Simulation summary

Hf3O3N2 (Cmcm, no. 63) by r2SCAN → second-order elastic constant C11 340 GPa, second-order elastic constant C12 151 GPa, second-order elastic constant C13 133 GPa, second-order elastic constant C22 332 GPa, second-order elastic constant C23 91.8 GPa, second-order elastic constant C33 331 GPa